formula, symmetry, system, method, remark, result
cubic Ba2CaRuO6, Fm-3m, -, r2SCAN+D3(BJ), not the ground state, density of states within about 0.4 eV of the Fermi level 0.336 states/eV per atom; spin polarisation near the Fermi level 97.42 %; largest spin moment on one atom 1.198 μB
Y7Pt2Se2, Imm2, -, r2SCAN, -, energy of formation -1.30 eV per atom
rhombohedral Hf6TiN7, R-3, "N_i× defect, 28-atom cell, chemical potentials of the pure elements", BEEF-vdW, doubtful: it includes the strain energy of another functional's geometry, defect formation energy 3.46 eV
K2YSbSe4, P2/m, "I substituting for Se (next to 1 Sb and 2 Y), 1 in 16", HLE17, "doubtful: the cells may differ in a second way, such as a distortion that only some of them made, so their differences needn't come from the stated change", theoretical widest gap near the Fermi level 1.813 eV
orthorhombic BaIr2Sn2, Cmme, "Al_Sn defect (4-fold site), on 1 of 12 sublattice sites", PET-OMat-S (machine-learned potential), -, substitution energy -0.35 eV
monoclinic SrSbS2I(110) surface, P21/m, d_slab = 12.6 Å, HSE06, "doubtful: the cells may differ in a second way, such as a distortion that only some of them made, so their differences needn't come from the stated change", theoretical band gap 2.71 eV
L10 PtHg(110) surface, -, d_slab = 12.6 Å, MACE-MPA-0 (machine-learned potential), -, surface energy 0.75 J/m²
orthorhombic YRh2NiSi2, Imma, "v_Y× defect, 36-atom cell, chemical potentials of the pure elements", PBEsol, -, defect formation energy 3.83 eV
rhombohedral Ga4BAs5, R3m, "v_Ga× defect (site 3 of 4), periodic cell with 70 atoms", r2SCAN, -, mean outward shift of the defect site's first shell of neighbours -0.294 Å; largest shift of a host atom 0.317 Å
hexagonal ZrAuIn(11-20) surface, P63mc, d_slab = 4.6 Å, r2SCAN+SOC, -, work function 4.41 eV
LaNi6Si4, P-6m2, "neutral Si vacancy (9-fold site), 33-atom cell", r2SCAN, -, density of states within about 0.4 eV of the Fermi level 0.545 states/eV per atom
orthorhombic SrMg4Zn, Pmma, -, OFR2, -, density of states within about 0.4 eV of the Fermi level 0.493 states/eV per atom
hexagonal Y6Ni2LiCu3Al6, P-6, -, r2SCAN, doubtful: it includes the strain energy of another functional's geometry, energy of mixing from Y3NiCu2Al3 and Y3NiLi2Al3 in the P-62m structure 1.678 meV/atom
monoclinic Hf3Ni4Ge2Si2, C2/m, "In_Si defect, on 1 of 6 sublattice sites", PBEsol, -, substitution energy 2.30 eV
hexagonal Hf3V2Ge3, P63/mcm, -, PBEsol, -, density of states within about 0.4 eV of the Fermi level 0.628 states/eV per atom
cubic InGa2, Fd-3m, -, HSEsol, doubtful, density of states within about 0.4 eV of the Fermi level 0.426 states/eV per atom
CdS, R3m, "(11-20) surface, 4.1 Å film", HSE06, -, mean distance to the nearest neighbour 2.459 Å; distance between the film's outermost nuclei 2.454 Å; shortest distance between two atoms 2.458 Å
rhombohedral GeBi2Te4, R-3m, "Ag_Ge defect, on 1 of 4 sublattice sites", BEEF-vdW, doubtful: it includes the strain energy of another functional's geometry, substitution energy 0.44 eV
tetragonal TiCoGe2, P4/nmm, -, r2SCAN, -, lattice constant a 3.704 Å; lattice constant c 8.347 Å; density 7.312 g/cm³; mean distance to the nearest neighbour 2.497 Å; shortest distance between two atoms 2.333 Å
rhombohedral Co4NiAl3(11-20) surface, R3m, d_slab = 3.9 Å, r2SCAN, -, density of states within about 0.2 eV of the Fermi level 0.550 states/eV per atom; spin polarisation near the Fermi level -23.19 %; largest spin moment on one atom 2.143 μB
tetragonal Mg2Pd(101) surface, I4/mcm, d_slab = 8.4 Å, MS-PBEl, -, density of states within about 0.2 eV of the Fermi level 0.376 states/eV per atom
Y4S3O4, Amm2, "N substituting for O (site 2 of 3), 1 in 12", HSE06, doubtful: it includes the strain energy of another functional's geometry, substitution energy 6.24 eV
tetragonal RhCo2Ni2Al5(101) surface, P4/mmm, d_slab = 5.6 Å, PBEsol, -, work function 4.18 eV
D022 vanadium trialuminide, -, "Mn_Al defect (site 2 of 2), on 1 of 27 sublattice sites", r2SCAN, -, density of states within about 0.4 eV of the Fermi level 0.305 states/eV per atom; spin polarisation near the Fermi level 15.80 %; net spin moment of the cell 3.777 μB; largest spin moment on one atom 3.622 μB
B6As5Sb, Pm, "Al substituting for B (site 6 of 6), 1 in 24", PBEsol, -, substitution energy 0.67 eV
orthorhombic CuGe3As4, Pmn21, -, PBEsol, -, volume 22.4 Å³ per atom
orthorhombic aluminium orthovanadate (AlVO4), Pnc2, "Br_O defect (next to 2 Al and 1 V), on 1 of 16 sublattice sites", DD-RSH-CAM, -, theoretical widest gap near the Fermi level 3.408 eV; theoretical gap between filled and empty levels 3.408 eV; net spin moment of the cell 1 μB
tetragonal Zr4Ru5Ga, P4/mmm, "Zr_Ru× defect (site 1 of 3), periodic cell with 40 atoms", r2SCAN, -, mean outward shift of the defect site's first shell of neighbours 0.059 Å; largest shift of a host atom 0.061 Å
cinnabar HgTe, -, "Sc substituting for Hg, 1 in 12", HSE06, doubtful: it includes the strain energy of another functional's geometry, substitution energy -1.61 eV
cubic TiMnFeCo(110) surface, F-43m, d_slab = 4.0 Å, vdW-DF-C09, doubtful, density of states within about 0.2 eV of the Fermi level 1.298 states/eV per atom; spin polarisation near the Fermi level -50.59 %; largest spin moment on one atom 3.295 μB
tetragonal Sc4AgCu(110) surface, P4/mmm, d_slab = 9.1 Å, vdW-DF-cx, doubtful: it includes the strain energy of another functional's geometry, surface energy 1.42 J/m²
rhombohedral Sc2InS(11-20) surface, R3m, d_slab = 8.8 Å, r2SCAN+SOC, -, surface energy 1.13 J/m²